When the (100) surface of Co3ZnN (space group Pm-3m) (no spin) is calculated with DFT (r2SCAN), the E<sub>surf</sub> is 1.7 J/m^2. We ran DFT (r2SCAN) on antiperovskite Co<sub>3</sub>SnC (space group Pm-3m, #221) and found that its calculated VBM–CBM gap is 0.0 eV. We ran evGW0 on sodium selenide (space group P6<sub>3</sub>/mmc, #194) and found that its calculated VBM–CBM gap is 4.1 eV. We ran HSE06+D3 on Bi<sub>2</sub>O(SeO<sub>3</sub>)(SeO<sub>4</sub>) (space group P-1, #2) and found that its enthalpy of formation is -1.0 eV/atom. When Ca10CoCr9O38(O2) (space group C2) is calculated with r2SCAN+U (remark: the magnetic order is undecided), the magnetic moment is 0.1 μB/atom. We ran DFT (r2SCAN) on the (001) face of NiNbO<sub>4</sub> (space group C2/m, #12) and found that its vacuum work function is 6.4 eV. We ran hybrid DFT (HSE06) on ScMoO<sub>3</sub> (space group Pnma, #62) and found that its calculated VBM–CBM gap is 2.5 eV. We ran hybrid DFT (HSE06) on BaCaY<sub>2</sub>F<sub>10</sub> (space group Cc, #9) and found that its calculated smallest direct band-gap energy E<sub>g</sub>,dir is 9.22 eV. When La17ScZn18Si18 (space group P-62m) is calculated with DFT (PBEsol), the mean atomic volume is 22 Å3/atom. When Ni(BF<sub>4</sub>)F (space group C2/c, #15) is calculated with r2SCAN+U, the enthalpy of formation is -2.7 eV/atom. We ran DFT (r2SCAN) on Nb<sub>5</sub>VO<sub>15</sub> (space group Cc, #9) and found that its magnetic moment is 0.0 μB/atom. When the (101) face of copper metavanadate (space group I-42d, #122) is calculated with DFT (r2SCAN) (remark: may be polar), the E<sub>surf</sub> is 0.5 J/m^2. When SrNdAlGeO6 (space group P21/m) is calculated with DFT (r2SCAN), the enthalpy of formation is -3.0 eV/atom. When Mn7Ni2Ga7 (space group Pmm2) is calculated with DFT (r2SCAN), the mean atomic volume is 14 Å3/atom. When KSr<sub>4</sub>P<sub>2</sub>I<sub>3</sub> (space group P-3m1, #164) is calculated with DFT (r2SCAN), the compression modulus is 27 GPa. When the (113) face of HfPt<sub>5</sub>Al (space group P4/mmm, #123) is calculated with DFT (r2SCAN), the E<sub>surf</sub> is 2.1 J/m^2. We ran DFT (r2SCAN) on Sc<sub>6</sub>InHf<sub>2</sub>As<sub>3</sub>S<sub>9</sub> (space group P-3m1, #164) and found that its enthalpy of formation is -1.8 eV/atom. When the (0001) surface of Bi2Se (space group P-3m1) is calculated with r2SCAN+rVV10, the vacuum work function is 5.3 eV. When the (101) surface of La8Sn3BiON2F (space group P21) is calculated with RPBE, the RPBE molecular adsorption energy of NH<sub>3</sub> is -0.70 eV. We ran DFT (r2SCAN) on KSr<sub>2</sub>Ir<sub>6</sub>Ge<sub>2</sub>Si<sub>2</sub>As<sub>2</sub> (space group I4/mmm, #139) and found that its mass density is 9.72 g/cc, its atomization energy per atom is 5.40 eV/atom and its N(E<sub>F</sub>) is 0.272 per eV per atom. When W<sub>4</sub>Mo<sub>4</sub>Re<sub>3</sub>Si<sub>22</sub> (space group C2/m, #12) (compare: mixture) is calculated with DFT (LDA), the DFT-LDA atomic volume is 13.00 Å3/atom and the LDA-calculated formation enthalpy ΔH<sub>f</sub> at 0 K is -0.473 eV/atom. When the (0001) face of NbIr<sub>3</sub> (space group P6<sub>3</sub>/mmc, #194) (slab: large) is calculated with the study of adsorption in BEEF-vdW (on RPBE's structures), the Bayesian error estimate σ for the adsorption energy of oxygen (BEEF-vdW) is 0.17 eV, the σ(E<sub>ads</sub>) of CO from the BEEF-vdW ensemble is 0.17 eV and the BEEF-vdW ensemble uncertainty in the adsorption energy difference between O and CO is 0.28 eV. We ran DFT (r2SCAN) on Tm<sub>3</sub>Al<sub>5</sub>O<sub>12</sub> garnet and found that its compression modulus is 195 GPa. When the (101) surface of FeIrAl2 (space group I4/mmm) is calculated with DFT (r2SCAN), the vacuum work function is 4.2 eV.